First-principles data

At the r2SCAN+U level, VTi2MgO6 (R3, no. 146) shows a Mg c-axis RMS displacement at 298 K of 0.072 Å, a Mg RMS displacement ⊥ c at 298 K of 0.069 Å, a Ti c-axis RMS displacement at 298 K of 0.058 Å, a Ti RMS displacement ⊥ c at 298 K of 0.061 Å, a V c-axis RMS displacement at 298 K of 0.061 Å and a V RMS displacement ⊥ c at 298 K of 0.061 Å.